{"compound": "orthorhombic Y2FeIrAl4", "space_group": "Amm2", "method": "DFT-r2SCAN", "states at the Fermi level per eV per atom of its element (Y 4d)": 0.75, "states at the Fermi level per eV per atom of its element (Fe 3d)": 0.91, "states at the Fermi level per eV per atom of its element (Ir 5d)": 0.43, "states at the Fermi level per eV per atom of its element (Al 3p)": 0.37}
{"compound": "orthorhombic Ag5(SeO4)F2", "space_group": "Amm2", "method": "DFT-r2SCAN", "states at the Fermi level per eV per atom of its element (Ag 4d)": 0.005, "states at the Fermi level per eV per atom of its element (Se 4p)": 0.006, "states at the Fermi level per eV per atom of its element (O 2p)": 0.043, "states at the Fermi level per eV per atom of its element (F 2p)": 0.021}
{"compound": "monoclinic LuNi2B2", "space_group": "C2/c", "method": "DFT-r2SCAN", "states at the Fermi level per eV per atom of its element (Lu 5d)": 0.50, "states at the Fermi level per eV per atom of its element (Lu 4f)": 0.004, "states at the Fermi level per eV per atom of its element (Ni 3d)": 0.48, "states at the Fermi level per eV per atom of its element (B 2p)": 0.30}
{"compound": "orthorhombic Ti2Ta3B6", "space_group": "Cmmm", "method": "DFT-r2SCAN", "states at the Fermi level per eV per atom of its element (Ti 3d)": 0.40, "states at the Fermi level per eV per atom of its element (Ta 5d)": 0.29, "states at the Fermi level per eV per atom of its element (B 2p)": 0.041}